{"compound": "triclinic Ga2HgS2Se2", "space_group": "P1", "system": "neutral V(S) defect (site 2 of 2), 35-atom cell, from the pure elements", "method": "LDA", "remark": "doubtful: it includes the strain energy of another functional's geometry", "formation energy [eV]": 2.5}
{"compound": "rhombohedral SmRbSe2(11-20) slab", "space_group": "R-3m", "system": "4.3 Å film", "method": "r2SCAN", "magnetic moment [μB/atom]": 1.2}
{"compound": "V5Se2S2", "space_group": "C2/m", "method": "r2SCAN", "formation energy [eV/atom]": -0.9}
{"compound": "tetragonal Sn2In4Au3(1 0 0) slab", "space_group": "I-4m2", "system": "4.6 Å film", "method": "vdW-DF", "work function [eV]": 4.0}